Simulation summary

[r²SCAN+rVV10//rev-vdW-DF2] transfer of one hydrogen atom from HCOOH* to the surface, leaving HCOO*, on Ru(0001) initially covered with 1.9 EtCp groups/nm², 1.59 nm² cell (remark: not checked against measurements): energy of reaction with all species adsorbed separately = -1.51 eV
[rev-vdW-DF2] reaction MoH2(Cp)* → MoH(Cp)* + H* on Mo(111) (remark: this method puts whole depositions too far uphill): energy of reaction with all species adsorbed separately = -0.12 eV
[optB88-vdW//r²SCAN+rVV10] amorphous SiO2 with 4.1 OH per nm², carrying the product of O-H* + MoO2Br2 → O-MoO2Br* + HBr, reaction MoO2Br* + H2 → MoHOBr(OH)*, 1.45 nm² cell (remark: not checked against measurements; one patch of a glass that a learned potential made; the slab has a lower form): energy change of reaction from isolated reactants to adsorbed products = 0.11 eV
[r²SCAN+rVV10//rev-vdW-DF2] scission of surface-bound Ti(NH2)(HI)I into surface-bound Ti(NH2)I and HI on the N/Ti termination of TiN(100) (remark: this method puts whole depositions too far uphill): energy of reaction with all species adsorbed separately = 0.20 eV